formula  symmetry  case  functional  remark  calculated band gap [eV]  experimental value
Mg2TaN3  C2/c  -  DD-r²SCANH  -  3.1  -
orthorhombic aluminum sulfide  Imm2, #44  fixed Al2Se3 cell  PBE0  -  4.0  unstrained Al2S3 (α, P61): band gap = 4.1 eV (300 K)
SrCd5  P6/mmm  -  SOGGA11  doubtful: it relaxed to a cell whose proportions differ from the given one's by over 8%  0.0  -
RhPt5  C2/m  -  rVV10  -  0.0  -
orthorhombic Rh4Ba2Ge2AsP  Amm2, #38  -  PBEsol  -  0.0  -
orthorhombic GeSiO4  Cmmm, #65  +2% biaxial (001) strain at constant perpendicular cell length  BLYP+D3  -  2.6  -
tetragonal AlCu2Pt2  I4/mmm, #139  fixed Co2Cu2Al cell  HSE06  -  0.0  -
orthorhombic Al3LiTi2  Cmmm, #65  fixed Ti2ZnAl3 cell  HSE06  -  0.0  -
rhombohedral B2Al3P3Sb2  R3m, #160  -  HSE06  -  0.0  -
orthorhombic Pt3Rh2La  Cmmm, #65  -  PBEsol+SOC  -  0.0  -
rhombohedral SnCr2MgO6  R3, #146  fixed MnCr2SnO6 cell  TASK  -  1.7  -
cubic AlCuNiIr  F-43m, #216  -  HSEsol  -  0.0  -
rhombohedral Cu4CaAs2  R-3m, #166  -  r2SCAN  -  0.0  -
rhombohedral cadmium oxide  R3m, #160  [0001] axis strained uniaxially by +2%  B3LYP+SOC  -  1.3  CdO (Fm-3m): optical gap = 2.3 eV (undoped)
MgCdSn2Sb4  I-4  -  HSE06  -  0.6  -
orthorhombic MoTiGe2Si2  Amm2, #38  -  PBEsol  -  0.0  -
hexagonal NbMoS2Se2  P-6m2, #187  -  r²SCAN+D3(BJ)  -  0.0  -
trigonal Al2GaP2As  P3m1, #156  under biaxial strain of +1.5% in the (0001) plane  r2SCAN  -  1.8  -
orthorhombic CdBeSSe  Pmm2, #25  -  r2SCAN  -  2.0  -
tetragonal ZnAg2Cl4  I-4, #82  -  HSE06  -  3.7  -
CuAgZnSiTe4  I-4  -  HISS  -  1.3  -
monoclinic Mg5S3Se2  Cm, #8  under biaxial strain of +1.2% in the (001) plane  AK13  -  5.6  -
tetragonal TlNa2PSe4  I-42m, #121  -  HSE06  -  2.8  -
orthorhombic Al3GaAs4  Amm2, #38  -  r2SCAN  -  1.6  Ga0.25Al0.75As (alloy, F-43m): band gap = 2.0 eV (300 K, indirect, Schottky barrier photoresponse)